We ran r²SCAN on intermetallic SrPd<sub>6</sub>In<sub>6</sub> (Immm) and found that its states at the Fermi level is 0.57 per eV per atom.
When tantalum niobium boride (Ta<sub>4</sub>NbB<sub>6</sub>) (Cmmm) is calculated with r²SCAN, the states at the Fermi level is 0.23 per eV per atom.